First-principles data

* vapor-phase ligand metathesis of Rh(CH2CHCH2)3 with TiCl4 giving Rh(CH2CHCH2)2Cl and Ti(CH2CHCH2)Cl3: PW6B95-D3(BJ)//ωB97X-D3(BJ) (remark: not checked against measurements; part of the path wasn't followed, so the barrier may be higher; a lower saddle may exist) enthalpy of the singlet transition state for step 1 of 2 relative to the separated reactants at 298 K 41.9 kJ mol⁻¹
* Sn dissolved interstitially in a-Si:H with 10% H, charge 0, mean over cells' lowest sites: DFT (r2SCAN) (remark: a learned potential made the glass) net spin moment 0.0 μB